The (010) facet of CoSiZr (Pnma) (thickness t = 5.7 Å) was studied in r2SCAN+rVV10, where its surface energy equals 2.73 J/m². Within PBEsol, the (110) facet of Au8Ge (I4/mmm) (thickness t = 12.3 Å) is found to have a surface energy of 1.11 J/m². Within PBEsol, the (11-20) facet of CoCuH6K2 (P-3m1) (thickness t = 11.1 Å) is found to have a surface energy of 0.39 J/m². Within LDA, the (010) facet of S2Sc2Te (Immm) (thickness t = 5.1 Å) (remark: doubtful: it includes the strain energy of another functional's geometry) is found to have a surface energy of 0.48 J/m². Within r2SCAN+SOC, the (110) facet of Ti2W (I4/mmm) (thickness t = 13.5 Å) is found to have a surface energy of 2.26 J/m². The (110) facet of Ag3RbTe2 (C2/m) (thickness t = 13.0 Å) was studied in HISS+SOC (remark: doubtful: it includes the strain energy of another functional's geometry), where its surface energy equals 0.26 J/m². Within HSE06, the (001) facet of K2Se3Te (P21/c) (thickness t = 12.5 Å) is found to have a surface energy of 0.10 J/m². The (11-20) facet of CsF6FeGa (P312) (thickness t = 8.1 Å) was studied in r²SCAN, where its surface energy equals 0.40 J/m². Within HSE06, the (101) facet of Cu3ScY2 (P4/mmm) (thickness t = 12.7 Å) (remark: doubtful: it includes the strain energy of another functional's geometry) is found to have a surface energy of 1.44 J/m². Within r2SCAN+SOC, the (100) surface of SrPdCuGe2 (I-4m2) (6.5 Å film) (remark: doubtful: it includes the strain energy of another functional's geometry) is found to have a surface energy of 1.05 J/m². The (110) facet of Ge2Zn2Zr (Cmcm) (thickness t = 11.2 Å) was studied in HSE06 (remark: doubtful: it includes the strain energy of another functional's geometry), where its surface energy equals 1.36 J/m². The (110) facet of AgHfZr (P4/mmm) (thickness t = 9.0 Å) was studied in PBEsol, where its surface energy equals 1.97 J/m². The (001) surface of RhPt8Al2 (C2/m) (17.7 Å film) was studied in HSEsol (remark: doubtful: it includes the strain energy of another functional's geometry), where its surface energy equals 2.12 J/m². The (110) facet of Au3Cu2 (I4/mmm) (thickness t = 4.0 Å) was studied in MACE-MPA-0 (machine-learned potential), where its surface energy equals 0.96 J/m². Experimentally, Cu0.4Au0.6 (alloy) has a mean surface energy of 0.91 J/m² (1123 K). Within WC, the (11-20) facet of CHf2N4 (P-3m1) (thickness t = 8.8 Å) (remark: doubtful: it includes the strain energy of another functional's geometry) is found to have a surface energy of 1.45 J/m². The (100) facet of IrPd3Pt4 (I4/mmm) (thickness t = 7.8 Å) was studied in PBEsol (remark: doubtful: the cells may differ in a second way, such as a distortion that only some of them made, so their differences needn't come from the stated change), where its surface energy equals 2.26 J/m². The (100) facet of Ge2HfO8Sn (Imm2) (thickness t = 9.8 Å) was studied in LDA (remark: doubtful: it includes the strain energy of another functional's geometry), where its surface energy equals 1.23 J/m². Within r²SCAN, the (100) facet of B2CNi2Y (I4/mmm) (thickness t = 7.0 Å) is found to have a surface energy of 2.36 J/m². The (100) facet of C3HfTaV (I4mm) (thickness t = 7.8 Å) was studied in PET-MAD-S 1.6 (machine-learned potential), where its surface energy equals 3.50 J/m². Within r²SCAN, the (110) facet of Ga2MnO4 (C2/m) (thickness t = 8.6 Å) (remark: not the ground state) is found to have a surface energy of 1.04 J/m². Within HSE06, the (010) facet of CdPb3SnTe5 (Cm) (thickness t = 6.7 Å) is found to have a surface energy of 0.34 J/m². Within HSEsol, the (001) facet of scheelite-type IO4Rb (thickness t = 6.5 Å) (remark: doubtful: it includes the strain energy of another functional's geometry) is found to have a surface energy of 0.15 J/m². Within PBEsol, the (100) facet of Mo8W (I4/mmm) (thickness t = 9.4 Å) is found to have a surface energy of 3.54 J/m². The (001) facet of HfSiTa (I4/mmm) (thickness t = 7.2 Å) was studied in r2SCAN+rVV10 (remark: doubtful: it includes the strain energy of another functional's geometry), where its surface energy equals 2.21 J/m².